Simulation summary

DFT-LDA gives Ge2HfSi4Ta2 [C222] a N(E) within ~0.2 eV of EF of 0.218 states/eV per atom. HSE06 hybrid DFT predicts that CuLi2 [I4/mmm] (in the Ag2Cu lattice) has a N(E) within ~0.2 eV of EF of 0.347 states/eV per atom and a mean Fermi speed of 7.774 10⁵ m/s. r2SCAN meta-GGA predicts that NbRu3Si4 [R3] has a N(E) within ~0.2 eV of EF of 0.508 states/eV per atom. SCAN gives Al2NbPt [P4/mmm] (uniaxial [001] strain of -0.75%) (remark: doubtful: it relaxed to a cell whose proportions differ from the given one's by over 8%) a N(E) within ~0.2 eV of EF of 0.405 states/eV per atom, a mean Fermi speed of 5.762 10⁵ m/s, a strain energy per atom of 0.377 meV/atom and a tension-positive uniaxial stress of -1.017 GPa. HSE12s predicts that Al5TaTi2 [Pmmm] has a N(E) within ~0.2 eV of EF of 0.277 states/eV per atom. rMS-RPBEl predicts that Mo2NbTa [F-43m] has a N(E) within ~0.2 eV of EF of 0.697 states/eV per atom, a mean Fermi speed of 6.820 10⁵ m/s and an E − E(P4/mmm) of 70.83 meV/atom. BLYP predicts that AgSn [Cmcm] has a N(E) within ~0.2 eV of EF of 0.360 states/eV per atom, a direction-averaged Drude plasma frequency of 7.444 eV and a ρ0λ averaged over transport directions of 10.66 10⁻¹⁶ Ω m². WC gives C3TaV5 [R3] (in the TaNb5C3 lattice) a N(E) within ~0.2 eV of EF of 0.952 states/eV per atom. r²SCAN+SOC gives Cl6MoNa [R-3] (uniaxial [0001] strain of +3%) a N(E) within ~0.2 eV of EF of 0.579 states/eV per atom, a largest atomic spin magnetic moment of 0.941 μ_B and a largest single-atom μ_orb (magnitude) of 0.193 μ_B. DFT (PBEsol) predicts that Co3TaTi4 [P4/mmm] (uniaxial [110] strain of +0.8%) has a N(E) within ~0.2 eV of EF of 1.012 states/eV per atom, a strain energy per atom of 0.339 meV/atom and a tension-positive uniaxial stress of 1.085 GPa. DFT (PBEsol) gives CoPtGe [F-43m] a N(E) within ~0.2 eV of EF of 0.576 states/eV per atom, a mean Fermi speed of 5.006 10⁵ m/s, a VRH shear modulus G of 56.46 GPa, an E_Hill of 154.7 GPa, an elastic tensor component C11 of 292.8 GPa and an elastic tensor component C12 of 150.2 GPa. DFT-LDA predicts that C54 titanium digermanide (-1% (001) biaxial strain) has a N(E) within ~0.2 eV of EF of 0.351 states/eV per atom, a strain energy per atom of 2.591 meV/atom and a mean biaxial stress (tension positive) of -2.661 GPa. HISS gives Ta7Ti [P4/mmm] a N(E) within ~0.2 eV of EF of 1.121 states/eV per atom. r²SCAN+SOC predicts that Pd7Cd [Fm-3m] has a N(E) within ~0.2 eV of EF of 1.334 states/eV per atom. HSE06 hybrid DFT predicts that MoNi3Zn2 [P4/mmm] has a N(E) within ~0.2 eV of EF of 0.425 states/eV per atom, a VRH shear modulus G of 86.13 GPa, an E_Hill of 223.2 GPa, an elastic tensor component C11 of 319.4 GPa, an elastic tensor component C12 of 100.6 GPa and an elastic tensor component C13 of 144.3 GPa. HSE06 hybrid DFT gives BaIn3Zn [I-4m2] a N(E) within ~0.2 eV of EF of 0.292 states/eV per atom.